Calculated properties

* adlayer of OH on the Si termination of MnP-type RhSi(011) in the b < a < c setting, lateral cell area: 1.58 nm²: rev-vdW-DF2 (remark: the surface itself rearranges; at best metastable in rev-vdW-DF2) surface work function at 13.9 adsorbates/nm² 4.65 eV, mean Bader partial charge summed over each adsorbate, at 13.9 adsorbates per square nanometer -0.76 e
* MoP (P-6m2), suspended (0001)-oriented film, 1.11 nm in thickness,, 7 atomic planes thick, molybdenum outermost on each side: RPBE on rescaled r2SCAN geometries (remark: not checked against measurements) energy ΔE above the bulk crystal at T = 0 K with Mo metal as the reservoir for atoms in excess of stoichiometry 0.484 eV atom⁻¹, excess energy per unit nominal surface area at 0 K with metallic molybdenum as the reference for surplus atoms 2.96 J/m2
* gaseous W(PF3)2, name: bis(trifluorophosphine)tungsten: r2SCAN-D4//ωB97X-D3(BJ) (remark: not checked against measurements) vertical IP 7.68 eV, vertical electron affinity (VEA) 1.83 eV, adiabatic electron affinity 2.12 eV, vertical detachment energy of the anion 2.36 eV
* gas-phase reaction cyclo[CH(CH2CH3)CH2CH2CH2CH2CH2] → cyclo[C(CH2CH3)CH2CH2CH2CH2CH] + H2: transition-state theory on CCSD(T)//ωB97M-V with Lindemann falloff (remark: the same calculation in ωB97M-V missed its lab check on main-group rates) common logarithm of the gas-phase rate coefficient in s⁻¹ at 300 °C, N2 pressure 100 Pa -27.3
* polar Pca2₁ phase of HfO2 with 18.8 cat.% Er and compensating vacancies on 4.69% of O sites, cell and ions relaxed to zero stress, single Hf26Er6O61 SQS cell: r2SCAN+rVV10 (remark: the polar phase is strongly distorted) cell volume normalised by the number of cation sites 33.86 Å^3, average polar distortion amplitude per anion, measured from the fluorite positions 0.166 angstrom
* amorphous Si3N4 with 4.3 NH2 and 4.3 NH per nm², reaction N-H* + SiMe3(NMe2) → N-SiMe3* + HNMe2 (first ligand exchange), lateral cell area of 1.16 nm²: HSE06-D3(BJ)//r2SCAN+rVV10 (remark: r2SCAN+rVV10 missed its lab check on barriers; its edge-sharing tetrahedra may be unusually reactive; one patch of a glass that a learned potential made) surface reaction barrier from the adsorbed reactant, E_act 1.37 eV, ΔE‡ measured from the infinitely separated reactants 0.61 eV, reverse barrier height with respect to the products in their adsorbed state 1.69 eV, overall reaction barrier, maximum energy rise from any state to a subsequent state, including product desorption 1.37 eV
* V_O defect in the interface region of a-Al2O3 on a-In3GaZn2O8, 1.7 Å into the amorphous In3GaZn2O8 from interface 2, total charge +2, reaction: H in the O vacancy + H on a nearby anion → the vacancy + H2: r²SCAN (remark: one path at one site in one model; may include a change elsewhere in the stack; not checked against measurements) energy barrier from the initial state to the transition state 1.33 eV
* the aqueous cleavage of the Si-N bond of Si(NH2)3-NHSi(NH2)3 (a cluster model of silicon nitride) by acid hydrolysis with H3O⁺, 3 further explicit waters, etchant at 1 mol/L, an alternative to the lowest path found, associative path: ωB97M-V/C-PCM//B3LYP-D4 (remark: this method missed its lab check; ωB97M-V's Si-N barriers are far below those from measured etch rates) Gibbs free energy barrier at 25 °C (largest rise from the reactants or any preceding minimum) 70.1 kJ mol⁻¹